F in place of N at the 180° domain wall on (21-30) in wurtzite GaN, an IDB* with a kink every 2½ cells, whose step moves those kinks, charge +2, one defect per 87 Å² of wall
functional: PBEsol on r2SCAN+rVV10 geometries
remark: not checked against measurements; uncorrected for its images' field, which can attract the wall
binding energy to the wall (positive if they attract): 0.339 eV
size of its energy difference between the two domains: 0.000 eV

Ti dopant on the Hf site at the 180° (010) domain wall in orthorhombic Pca2_1 Hf0.5Zr0.5O2, tetragonal displacement pattern kept, in-register polar layers, alternating cation planes normal to c, defect charge state 0, fractional position (0, 0, 0) in the nonpolar parent structure, one defect for every 53 Å² of wall
functional: LDA on r2SCAN+rVV10 geometries
remark: not checked against measurements
binding energy to the wall (positive if they attract): 0.142 eV
size of its energy difference between the two domains: 0.001 eV